* α-cristobalite SiO2(101) with 4.9 single silanols per nm², reaction Sn-O-H* + TiCl4 → Sn-O-TiCl3* + HCl (next cycle's ligand exchange; following O-H* + SnCl4 → O-SnCl3* + HCl and then O-SnCl3* + H2O → O-SnCl2(OH)* + HCl and then O-SnCl2(OH)* + H2O → O-SnCl(OH)2* + HCl and then O-SnCl(OH)2* + H2O → O-Sn(OH)3* + HCl; the grafted Sn is bonded to one O and one OH of the surface), 1.63 nm² cell: r²SCAN+rVV10 (remark: the starting surface has a lower form) length of the new titanium–oxygen bond in the reaction product 1.72 angstrom